Simulation summary

Compound & Space group & System & Theory & Electronic DOS in a window of about ±0.4 eV centered on the Fermi energy [states/eV per atom] \\
\hline
GePb$_8$C$_3$ & P3m1, no. 156 & (0001) in-plane biaxial strain of +1% & vdW-DF3-opt2 & 0.425 \\
RhIn$_3$ & P4$_2$/mnm, no. 136 & (110) in-plane biaxial strain of +2.25% & MS-B86bl & 0.354 \\
TiVNi$_2$Si$_4$ & I4/mmm, no. 139 & - & MS0 & 0.516 \\
SrRh$_2$SiGe & Cm, no. 8 & - & HSE06 & 0.234 \\